Computed values

a Ge dangling bond (backed by two Si and one Ge) with added SH near the interface of SiO2 on relaxed Si0.25Ge0.75(001) (1.4 Å into the Si0.25Ge0.75 from interface 1) was studied in HISS (remark: one site in one model; the site was built around H, so may be tight; a lower structure may be missing; its depth differs with its charge; not checked against measurements), where its binding energy (positive if bound) relative to a free SH radical (charge 0 before and after) equals 2.05 eV, its binding energy (positive if bound) relative to a free SH radical (Fermi level at the VBM of Si0.25Ge0.75) equals 2.00 eV, its binding energy (positive if bound) relative to a free SH radical (Fermi level at mid-gap of Si0.25Ge0.75) equals 2.05 eV and its binding energy (positive if bound) relative to a free SH radical (Fermi level at the CBM of Si0.25Ge0.75) equals 1.72 eV. Within HISS, N3≡Ga• + SH near the polar-face SiO2/Al0.25Ga0.75N interface (0.6 Å into the Al0.25Ga0.75N from interface 1, the metal face, (0001), of Al0.25Ga0.75N against SiO2) (remark: one site in one model; the site was built around H, so may be tight; a lower structure may be missing; the passivant also bonds to other atoms; the passivant doesn't stay bonded at the defect; the defect moves or rebonds away from this site; not checked against measurements) is found to have a binding energy (positive if bound) relative to a free SH radical (Fermi level at the VBM of Al0.25Ga0.75N) of 2.32 eV.